crystal & case & functional & remark & +1/0 CTL relative to the Si0.5Ge0.5 VBM [eV] & 0/-1 CTL relative to the Si0.5Ge0.5 VBM [eV] \\
\hline
F-decorated V_O near the interface of SiO2 on Si0.5Ge0.5(001) strained to match Si & 0.3 Å into the Si0.5Ge0.5 from interface 1 & TASK & one site in one model; a metastable level in HSE06; the same calculation in HSE06 missed its lab check & 0.22 & 0.06 \\